Simulation summary

Q: What does HSE06 hybrid DFT give for Al1 B1 Ga1 In2 Sb5 (space group C2) (remark: doubtful: it includes the strain energy of another functional's geometry)?
A: The excess enthalpy over a mechanical mixture of C2221 In<sub>2</sub>Ga<sub>2</sub>AlSb<sub>5</sub> and C2221 In<sub>2</sub>B<sub>2</sub>AlSb<sub>5</sub> is -7.700 meV atom⁻¹.